First-principles data

stannite SnMgCu2Se4 was studied in DFT-r2SCAN, where its calculated Eg (direct) equals 0.22 eV.
Within derived from a search for surface states (r2SCAN+rVV10), CuLaOTe (space group P4/nmm) is found to have a semi-local surface gap normalised to the bulk value, Eg,surf/Eg,bulk of 77 %.
Within DFT-r2SCAN, a SnAl2La2(010) slab (space group Cmcm) is found to have an electron work function of 2.15 eV.
Zn2CdTe3 (space group Imm2) was studied in r2SCAN+rVV10, where its ΔHf equals -0.52 eV per atom.
Within DFT-r2SCAN, Fe5B2 (space group Cmmm) is found to have a bulk modulus B of 208 GPa.
The (100) surface of Y2O2(CO3) (space group Cmcm) was studied in DFT-r2SCAN, where its surface energy γ equals 0.77 J m-2.
The (110) surface of Mg4Al6O12Te (space group I-43m) was studied in DFT-r2SCAN, where its surface energy γ equals 1.52 J m-2.
MgZnS2 (space group Pna21) was studied in r2SCAN, averaged at 300 K, over all directions, where its avg. mh* equals 1.62 mₑ.